Calculated properties

Calculations on the nearest metal to an H on metal at an O vacancy holding two H (charge 0) in amorphous InGaZnO4 cooled from the melt at 3 K/ps with HSE06 ΔSCF on r2SCAN geometries (remark: not checked against measurements; a learned potential made the glass; some sites include a lasting rearrangement of the glass) yield a core-level In 3d binding-energy shift (relative to its element's mean in the defect-free film, highest of 7 sites where that is In) of 0.51 eV and a scatter (1σ) of the core-level In 3d binding-energy shift (over 7 sites where that is In) of 0.32 eV.